Calculated properties

formula	space group	functional	result
tetragonal Mo-Ru-Zn compound MoRu2Zn	No. 123	DFT-r2SCAN	average volume per atom 14.0 Å³ per atom
ZnBeSe2	Cm	DFT-r2SCAN	effective mass of electrons along the crystallographic b axis 0.22 m0; electron m* at 5° relative to the a–b plane normal 0.24 m0; effective mass of electrons at an angle of 5° to the crystallographic a axis 0.41 m0
tetragonal scandium hafnium gold nitride Sc2HfAuN	No. 123	DFT-r2SCAN	D(EF) 0.41 per eV per atom
Mn4ZnSnC2	P-6m2	DFT-r2SCAN	net spin moment 0.00 μB/atom